Formula, Symmetry, Case, measured, Functional, Remark, Result
RuCaBaO4, I4mm, -, -, AM05, -, "near-Fermi-level density of states (DOS, window half-width ≈ 0.2 eV) 0.512 states/eV per atom"
CdCa2Ge, Fmmm, uniaxially strained by +1% along [001], -, PBE, -, "near-Fermi-level density of states (DOS, window half-width ≈ 0.2 eV) 0.344 states/eV per atom; E_strain 0.331 meV atom⁻¹; σ_uniaxial (tensile > 0) 0.563 GPa"
Ni3In3Sn2, Pm, -, -, PBEsol, -, "near-Fermi-level density of states (DOS, window half-width ≈ 0.2 eV) 0.429 states/eV per atom"
NiPtCo2Fe4, C2/m, (001) in-plane biaxial strain of -1%, -, PBE, -, "near-Fermi-level density of states (DOS, window half-width ≈ 0.2 eV) 0.868 states/eV per atom; spin polarisation near the Fermi level -58.89 %; maximum local spin moment 2.646 μ_B; E_strain 3.327 meV atom⁻¹; average of the two in-plane principal stresses (tension taken as positive) -4.339 GPa"
ReWS3Se, P3m1, -, -, rev-vdW-DF2, -, "near-Fermi-level density of states (DOS, window half-width ≈ 0.2 eV) 0.560 states/eV per atom; spin polarisation near the Fermi level 5.56 %; maximum local spin moment 0.223 μ_B"
fcc Ir, Fm-3m, -, -, MS2, -, "near-Fermi-level density of states (DOS, window half-width ≈ 0.2 eV) 0.864 states/eV per atom; mean carrier speed at the Fermi energy 8.172 10⁵ m/s"
TaVCN, Pmm2, "+1.5% uniaxial strain along [100], other dimensions held", -, r²SCAN, -, "near-Fermi-level density of states (DOS, window half-width ≈ 0.2 eV) 0.651 states/eV per atom; E_strain 5.591 meV atom⁻¹; σ_uniaxial (tensile > 0) 11.83 GPa"
PbGe, F-43m, -, -, LDA, -, "near-Fermi-level density of states (DOS, window half-width ≈ 0.2 eV) 0.179 states/eV per atom; mean carrier speed at the Fermi energy 8.404 10⁵ m/s"
Cu6PtRh, P-6m2, -, -, PBEsol, -, "near-Fermi-level density of states (DOS, window half-width ≈ 0.2 eV) 0.591 states/eV per atom"
bcc Ni, -, -, -, PBE, doubtful, "near-Fermi-level density of states (DOS, window half-width ≈ 0.2 eV) 1.661 states/eV per atom"
cubic ScN, -, (001) in-plane biaxial strain of -1%, -, PBE, -, "near-Fermi-level density of states (DOS, window half-width ≈ 0.2 eV) 0.025 states/eV per atom; E_strain 3.254 meV atom⁻¹; average of the two in-plane principal stresses (tension taken as positive) -4.641 GPa"
GaAlAg4La2, R-3m, -, -, PBE, -, "near-Fermi-level density of states (DOS, window half-width ≈ 0.2 eV) 0.400 states/eV per atom"
Ti3ZrN4, Pm-3m, -, -, PBEsol, -, "near-Fermi-level density of states (DOS, window half-width ≈ 0.2 eV) 0.414 states/eV per atom"
Ni3PtSi4, Pm, (001) in-plane biaxial strain of -0.5%, -, revPBE, -, "near-Fermi-level density of states (DOS, window half-width ≈ 0.2 eV) 0.301 states/eV per atom; E_strain 0.612 meV atom⁻¹; average of the two in-plane principal stresses (tension taken as positive) -1.417 GPa"
NbTaC2, P4/mmm, under 5 GPa, -, r²SCAN, -, "near-Fermi-level density of states (DOS, window half-width ≈ 0.2 eV) 0.318 states/eV per atom; mean carrier speed at the Fermi energy 9.075 10⁵ m/s"
W2Ta3C5, R-3m, under 2 GPa, -, PBEsol, doubtful, "near-Fermi-level density of states (DOS, window half-width ≈ 0.2 eV) 0.324 states/eV per atom"
FePt3, Cmmm, (001) in-plane biaxial strain of +4.5%, "unstrained FePt3 (Cu3Au type, Pm-3m): ordered moment = 3.3 μB (for Fe, atomically ordered, neutron diffraction)", PBEsol, -, "near-Fermi-level density of states (DOS, window half-width ≈ 0.2 eV) 1.071 states/eV per atom; spin polarisation near the Fermi level -36.31 %; maximum local spin moment 3.162 μ_B; E_strain 76.56 meV atom⁻¹; average of the two in-plane principal stresses (tension taken as positive) 17.79 GPa"
TiZr, Pm-3m, under 15 GPa, -, LDA, -, "near-Fermi-level density of states (DOS, window half-width ≈ 0.2 eV) 1.661 states/eV per atom; mean carrier speed at the Fermi energy 3.774 10⁵ m/s"
TiHfN2, P-3m1, -, -, WC, -, "near-Fermi-level density of states (DOS, window half-width ≈ 0.2 eV) 0.425 states/eV per atom; mean carrier speed at the Fermi energy 4.047 10⁵ m/s"
Ag3In3Sb2, Pmm2, at 4 GPa, -, PBE, -, "near-Fermi-level density of states (DOS, window half-width ≈ 0.2 eV) 0.413 states/eV per atom"
Ru3MoZr2Si3, Amm2, -, -, PBE, -, "near-Fermi-level density of states (DOS, window half-width ≈ 0.2 eV) 0.577 states/eV per atom"
V4SSeTe6, -, 2D sheet, -, r2SCAN+D3(BJ), -, "near-Fermi-level density of states (DOS, window half-width ≈ 0.2 eV) 0.439 states/eV per atom; spin polarisation near the Fermi level -8.12 %; maximum local spin moment 1.366 μ_B"
TiHfB2, R-3m, constrained to the HfTiC2 lattice, -, PBE, -, "near-Fermi-level density of states (DOS, window half-width ≈ 0.2 eV) 0.466 states/eV per atom; mean carrier speed at the Fermi energy 5.432 10⁵ m/s; direction-averaged ωp 6.228 eV; Drude ħω_p (ab-plane component) 6.251 eV; ħω_p,c 6.182 eV; product of resistivity and electron mean free path, averaged over directions 7.949 10⁻¹⁶ Ω m²"
In2Ag, I4/mmm, under 2 GPa, -, LDA, -, "near-Fermi-level density of states (DOS, window half-width ≈ 0.2 eV) 0.383 states/eV per atom; mean carrier speed at the Fermi energy 12.13 10⁵ m/s"
PtCo2Nb, P4/mmm, constrained to the NbCo2Ni lattice, -, PBEsol, -, "near-Fermi-level density of states (DOS, window half-width ≈ 0.2 eV) 0.619 states/eV per atom; mean carrier speed at the Fermi energy 3.037 10⁵ m/s; spin polarisation near the Fermi level -9.07 %; maximum local spin moment 0.316 μ_B"
NiMnB2P2, P1, constrained to the MnIrB2P2 lattice, -, PBEsol, -, "near-Fermi-level density of states (DOS, window half-width ≈ 0.2 eV) 0.469 states/eV per atom; spin polarisation near the Fermi level -27.00 %; maximum local spin moment 2.385 μ_B"
umangite (Cu3Se2), -, (001) in-plane biaxial strain of +0.75%, -, PBEsol, -, "near-Fermi-level density of states (DOS, window half-width ≈ 0.2 eV) 0.835 states/eV per atom; E_strain 0.451 meV atom⁻¹; average of the two in-plane principal stresses (tension taken as positive) 0.524 GPa"
AuBr, Fm-3m, -, -, PBE+D3(BJ), -, "near-Fermi-level density of states (DOS, window half-width ≈ 0.2 eV) 0.399 states/eV per atom; mean carrier speed at the Fermi energy 4.555 10⁵ m/s"
AlMnLa2O6, P4/mmm, under 16 GPa, -, PBEsol, -, "near-Fermi-level density of states (DOS, window half-width ≈ 0.2 eV) 0.269 states/eV per atom"
SnVS3Se, P3m1, uniaxially strained by -3.6% along [1-100], -, PBE+D3(BJ), -, "near-Fermi-level density of states (DOS, window half-width ≈ 0.2 eV) 0.326 states/eV per atom; spin polarisation near the Fermi level 74.62 %; maximum local spin moment 1.190 μ_B; E_strain 7.892 meV atom⁻¹; σ_uniaxial (tensile > 0) -3.573 GPa"
PdIrTi2Si4, Pm, uniaxially strained by -1.5% along [010], -, r²SCAN, -, "near-Fermi-level density of states (DOS, window half-width ≈ 0.2 eV) 0.504 states/eV per atom; E_strain 1.203 meV atom⁻¹; σ_uniaxial (tensile > 0) -1.672 GPa"
MoTiS3, P2_1/m, "-2.25% (001) biaxial strain, out-of-plane dimension fixed", -, PBEsol, -, "near-Fermi-level density of states (DOS, window half-width ≈ 0.2 eV) 0.314 states/eV per atom; E_strain 13.51 meV atom⁻¹; average of the two in-plane principal stresses (tension taken as positive) -6.121 GPa"